Ga₅Al₃As₂Sb₆ (Pm), neutral Sb on the Ga site (site 5 of 5), supercell size: 32 atoms
functional: r2SCAN
mean radial displacement of the defect's first coordination shell (positive outward): 0.220 Å
maximum displacement of a host atom from its unrelaxed position: 0.297 Å

AuAg₅Te₈ (I-4), neutral Ag vacancy defect (next to 4 Te), supercell size: 28 atoms
functional: r2SCAN
mean radial displacement of the defect's first coordination shell (positive outward): 0.054 Å
maximum displacement of a host atom from its unrelaxed position: 0.153 Å

Mg₂LaPt₂ (P4/mmm), neutral La on the Mg site, supercell size: 30 atoms
functional: r2SCAN
mean radial displacement of the defect's first coordination shell (positive outward): 0.136 Å
maximum displacement of a host atom from its unrelaxed position: 0.159 Å

Zr₃Pd₃NiAs₄ (Pm), neutral Ni on the Zr site (next to 5 As, 1 Ni and 4 Pd), supercell size: 33 atoms
functional: r2SCAN
mean radial displacement of the defect's first coordination shell (positive outward): -0.017 Å
maximum displacement of a host atom from its unrelaxed position: 0.142 Å

Pt2Cu2Al (R-3m), neutral Cu vacancy, 35-atom cell
functional: r2SCAN
mean radial displacement of the defect's first coordination shell (positive outward): -0.013 Å
maximum displacement of a host atom from its unrelaxed position: 0.044 Å

Sc4O (Pm-3m), neutral Sc vacancy (12-fold site), 35-atom cell
functional: r2SCAN
mean radial displacement of the defect's first coordination shell (positive outward): -0.012 Å
maximum displacement of a host atom from its unrelaxed position: 0.164 Å

MoCu₃Se₄ (P-43m), neutral Cu on the Se site, supercell size: 32 atoms
functional: r2SCAN
mean radial displacement of the defect's first coordination shell (positive outward): -0.109 Å
maximum displacement of a host atom from its unrelaxed position: 0.199 Å

Fe₂Ni₇ (P-31m), neutral Ni vacancy defect (next to 6 Fe and 6 Ni), supercell size: 27 atoms
functional: r2SCAN
mean radial displacement of the defect's first coordination shell (positive outward): -0.030 Å
maximum displacement of a host atom from its unrelaxed position: 0.030 Å

CrFe2Pt9 (P4/mmm), neutral Fe vacancy, 48-atom cell
functional: r2SCAN
remark: not the ground state
mean radial displacement of the defect's first coordination shell (positive outward): -0.009 Å
maximum displacement of a host atom from its unrelaxed position: 0.045 Å

Ir₅In₃ (Cmmm), neutral Ir vacancy defect (site 2 of 3), supercell size: 32 atoms
functional: r2SCAN
mean radial displacement of the defect's first coordination shell (positive outward): -0.009 Å
maximum displacement of a host atom from its unrelaxed position: 0.095 Å

Sn₃Ge₂ (C2), neutral Ge vacancy defect (site 2 of 4), supercell size: 30 atoms
functional: r2SCAN
mean radial displacement of the defect's first coordination shell (positive outward): -0.401 Å
maximum displacement of a host atom from its unrelaxed position: 0.541 Å

Ba2InGa7 (P-4m2), neutral Ga vacancy (site 2 of 5), 30-atom cell
functional: r2SCAN
mean radial displacement of the defect's first coordination shell (positive outward): 0.098 Å
maximum displacement of a host atom from its unrelaxed position: 0.148 Å